DFT results

According to DFT-r2SCAN, Sc₂B₂S₅O (C2) has a ΔE_mix vs. R3̄c ScBO₃ and R3̄c ScBS₃ of 58.55 meV atom⁻¹.

According to MACE-MPA-0 (machine-learned potential), ScBSO₂ (Cc) (remark: doubtful: the cell and its end members may not have kept one structure) has a ΔE_mix vs. R3̄c ScBO₃ and R3̄c ScBS₃ of 41.68 meV atom⁻¹.